## hafnium oxide (Pca21), Sr–F complex (Sr_Hf–F_O), lowest-energy structure taken separately for each charge
DD-r2SCAN results
remark: not checked against measurements
(-1/-3) level relative to the valence band maximum: 6.22 eV
linear pressure coefficient of ε(-1/-3) − E_VBM: 10 meV/GPa
pressure derivative of the (-1/-3) level depth below the conduction-band minimum: 1 meV/GPa

## IGZO (P2/m), Sn–N complex (Sn_In–N_O), cation-ordered, In site with 6 O neighbours (mean 2.19 Å) and O site with 3 In + 1 Zn neighbours (mean 2.12 Å), moment 2 μB in charge state +2 and 1 μB in charge state +1, metastable configuration at charge +1
HISS results
remark: one charge is never the lowest (negative U); the pair isn't bound at some charges; this method missed its lab check
(+2/+1) level relative to the valence band maximum: 0.95 eV
(+2/+1) level's depth below the conduction band minimum: 3.09 eV

## B-niobium pentoxide (C2/c), Be at the Nb position (Be_Nb)
r2SCAN with HSE06 band edges results
remark: the host's gap is unsure; the carriers probably lie mostly on the host's atoms
(+1/0) level relative to the valence band maximum: 1.43 eV
donor ionization energy (+1/0): 2.63 eV

## 3R-MoS2 (R3m), Gd on Mo's site
G0W0@r2SCAN + r2SCAN+rVV10 relaxation energies results
remark: the carriers may be the host's own; not converged with the cell's size; not checked against measurements; 4f levels left out
(-1/-2) level relative to the valence band maximum: 0.77 eV

## ordered AlSb0.75As0.25 (P-43m), Sr at the Al position (Sr_Al), ordered alloy
HSE06 results
remark: spin-orbit coupling matters here, and is left out; not checked against measurements
acceptor ionization energy (0/-1): 0.42 eV
(0/-1) level's depth below the conduction band minimum: 1.01 eV

## ordered Mg0.75Cd0.25Te (P-43m), C at an interstitial site (C_i), ordered alloy
HSE06 results
remark: a lower state may be missing; spin-orbit coupling matters here, and is left out; the host's gap may be too narrow; this method missed its lab check
(+1/0) level relative to the valence band maximum: 0.93 eV
donor ionization energy (+1/0): 1.82 eV
acceptor ionization energy (0/-1): 1.97 eV
(0/-1) level's depth below the conduction band minimum: 0.78 eV
(-1/-2) level relative to the valence band maximum: 2.44 eV
(-1/-2) level's depth below the conduction band minimum: 0.31 eV

## diamond cubic silicon (Fd-3m), Si–Sb complex (Si_i–Sb_Si), total magnetization (μB): 1 for q = +2, 0 for q = +1
HISS results
remark: it has rearranged away from the named sites; the pair isn't bound at some charges; this method missed its lab check
(+2/+1) level relative to the valence band maximum: 0.49 eV
(+2/+1) level's depth below the conduction band minimum: 0.92 eV

## interstitial Rh in amorphous La2Si2O7, average of the lowest-energy sites of the cells
r²SCAN results
remark: not checked against measurements; a learned potential made the glass
(+3/+2) level relative to the valence band maximum: 1.28 eV
(+2/+1) level relative to the valence band maximum: 1.76 eV
(+1/0) level relative to the valence band maximum: 2.82 eV
acceptor ionization energy (0/-1): 3.14 eV